{"formula": "NiAs-type chromium monoantimonide (11-20) surface", "sg": "P6_3/mmc, No. 194", "case": "4.0 Å film", "xc": "GGA-PBE", "density of states within about 0.4 eV of the Fermi level [states/eV per atom]": 0.525, "spin polarisation near the Fermi level [%]": 62.66, "largest spin moment on one atom [μB]": 3.213}
{"formula": "Li2ZnSi3", "sg": "Cm, No. 8", "case": "neutral vacancy on the Li sublattice (10-fold site), 24-atom cell", "xc": "PW91", "density of states within about 0.4 eV of the Fermi level [states/eV per atom]": 0.163}
{"formula": "W2CoNi", "sg": "Pmmm", "xc": "GGA-PBEsol", "density of states within about 0.4 eV of the Fermi level [states/eV per atom]": 0.779}
{"formula": "C15 HfFe2", "sg": "Fd-3m", "case": "neutral Hf vacancy, 24-atom cell", "xc": "GGA-PBEsol", "density of states within about 0.4 eV of the Fermi level [states/eV per atom]": 0.927, "spin polarisation near the Fermi level [%]": -4.72, "net spin moment of the cell [μB]": 24.48, "largest spin moment on one atom [μB]": 1.942}
{"formula": "FeCoNi", "sg": "P3m1, No. 156", "xc": "r²SCAN", "density of states within about 0.4 eV of the Fermi level [states/eV per atom]": 0.948, "spin polarisation near the Fermi level [%]": -72.48, "largest spin moment on one atom [μB]": 2.897}
{"formula": "Ti2Nb2CN3", "sg": "I4/mmm, No. 139", "xc": "GGA-PBEsol", "density of states within about 0.4 eV of the Fermi level [states/eV per atom]": 0.419, "energy of mixing from TiNbN2 and TiNbC2 in the P4/mmm structure [meV/atom]": -27.87}
{"formula": "CuZr2", "sg": "I4/mmm, No. 139", "case": "Au on the Cu site, 1 in 9", "xc": "GGA-PBEsol", "density of states within about 0.4 eV of the Fermi level [states/eV per atom]": 0.705}
{"formula": "HfZrTiN3", "sg": "P3m1", "xc": "LDA", "density of states within about 0.4 eV of the Fermi level [states/eV per atom]": 0.348}
{"formula": "Zr3VC2N2", "sg": "C2/m, No. 12", "xc": "LDA", "density of states within about 0.4 eV of the Fermi level [states/eV per atom]": 0.363}
{"formula": "WTaSe3Te", "sg": "P3m1", "xc": "r2SCAN+rVV10", "remark": "doubtful", "density of states within about 0.4 eV of the Fermi level [states/eV per atom]": 0.428}
{"formula": "TaIrSi", "sg": "Pnma, No. 62", "case": "Pt on the Ir site, 1 in 8", "xc": "optB88-vdW", "density of states within about 0.4 eV of the Fermi level [states/eV per atom]": 0.323}
{"formula": "tetragonal stannous oxide", "case": "Ga on the Sn site, 1 in 16", "xc": "PBE+D3(BJ)", "density of states within about 0.4 eV of the Fermi level [states/eV per atom]": 0.096}